Calculated properties

| compound | case | functional | smallest bond length d(N–H) [angstrom] | longest N–H bond length [angstrom] | N-Si bond distance [angstrom] | bond length between surface N and adsorbate Nb [angstrom] | H···A contact length of the donated hydrogen bond (A = N) [angstrom] |
|---|---|---|---|---|---|---|---|
| β-Si$_3$N$_4$ (0001) facet functionalized with NH$_2$ at 6.0/nm² and NH at 6.0/nm² | surface N atom (bonded to 2 H and Si, and to Nb of the adsorbate; donating an H bond to N; 0.1 Å above the adsorbate-free surface's top heavy atom) beside intact adsorbed NbCl5, adsorbed at a surface density of 0.67 × 10¹⁴ per cm² | r²SCAN+rVV10 | 1.02 | 1.03 | 1.81 | 2.34 | 2.03 |